Within r2SCAN, Rb3Na2GaF9 (P-3m1) is found to have a volume per atom of 15.3 A^3/atom.

CsLiUF₈ (I4̄, #82) was studied in r2SCAN, where its volume per atom equals 17.8 A^3/atom.

HfPtCu (Cmcm, #63) was studied in r2SCAN, where its volume per atom equals 16.4 A^3/atom.

C₁₄H₁₁GdN₂O₁₁ (P1̄, #2) was studied in r2SCAN+rVV10, where its volume per atom equals 9.6 A^3/atom.

C₁₀H₁₄FN₅O₅ (P2₁, #4) was studied in r2SCAN+rVV10, where its volume per atom equals 8.7 A^3/atom.

Within r2SCAN, Nb₃Be₂ (P4/mbm, #127) is found to have a volume per atom of 14.2 A^3/atom.

Ti₂Ta₂Nb₃ (C2/m, #12) was studied in r2SCAN, where its volume per atom equals 17.8 A^3/atom.

Within r2SCAN, Y₆Pd₂In (Immm, #71) is found to have a volume per atom of 27.1 A^3/atom.

Within r2SCAN, Rh₂GaSn (P4/mmm, #123) is found to have a volume per atom of 15.3 A^3/atom.

Within r2SCAN, Zr₂Mn₃Ge (C2/m, #12) is found to have a volume per atom of 16.5 A^3/atom.

NaLiPaSe₃ (P2₁/m, #11) was studied in r2SCAN+rVV10, where its volume per atom equals 24.7 A^3/atom.

Within r2SCAN, V₆CrRu (Cmmm, #65) is found to have a volume per atom of 12.9 A^3/atom.

Ca₂Pt₃ZnAl₄ (P4̄m2, #115) was studied in r2SCAN, where its volume per atom equals 18.7 A^3/atom.

La₂Ir₄GeSb₃ (P4̄m2, #115) was studied in r2SCAN, where its volume per atom equals 21.0 A^3/atom.

GdSiBO5 (P31) was studied in r2SCAN, where its volume per atom equals 10.7 A^3/atom.

Rb₂H₂Cl₃F (Fmm2, #42) was studied in r2SCAN, where its volume per atom equals 24.5 A^3/atom.

Li₄NdTm₃Se₈ (R3̄m, #166) was studied in r2SCAN, where its volume per atom equals 23.1 A^3/atom.

Na₂ZnRhF₇ (Imma, #74) was studied in r2SCAN, where its volume per atom equals 12.7 A^3/atom.

Li₂Ni(CO₃)₂·4H₂O (P2₁/c, #14) was studied in r2SCAN+U+rVV10, where its volume per atom equals 8.0 A^3/atom.

Zr₄NiBi₂ (I4/mcm, #140) was studied in r2SCAN, where its volume per atom equals 23.1 A^3/atom.

BaCaGeSe4 (P21/m) was studied in r2SCAN+rVV10, where its volume per atom equals 28.4 A^3/atom.

V2CrPtN (P4/mmm) was studied in r2SCAN, where its volume per atom equals 12.2 A^3/atom.

Within r2SCAN+U+rVV10, CuZn₂Cl₆ (C2/c, #15) is found to have a volume per atom of 23.4 A^3/atom.

Within r2SCAN+rVV10, CdSnSBr₂ (Cmcm, #63) is found to have a volume per atom of 27.1 A^3/atom.

Fe₂Ni₉Zn (P4/mmm, #123) was studied in r2SCAN, where its volume per atom equals 10.9 A^3/atom.

IrN₂Cl₄ (P1̄, #2) was studied in r2SCAN+rVV10, where its volume per atom equals 21.8 A^3/atom.

Within r2SCAN, Ba₂Ca(VO)₂(PO₄)₄ (Pc, #7) is found to have a volume per atom of 13.3 A^3/atom.

Y₂CoF₈ (C2/m, #12) was studied in r2SCAN+U, where its volume per atom equals 13.2 A^3/atom.

Within r2SCAN+rVV10, K₆AuI₅ (C2/m, #12) is found to have a volume per atom of 41.8 A^3/atom.

Ag₂Al₂SnS₆ (C2/m, #12) was studied in r2SCAN, where its volume per atom equals 22.0 A^3/atom.

Within r2SCAN, Mg₂Zn₃Sn (P6₃/mmc, #194) is found to have a volume per atom of 19.3 A^3/atom.

Within r2SCAN, RaHfF₆ (R3̄m, #166) is found to have a volume per atom of 16.2 A^3/atom.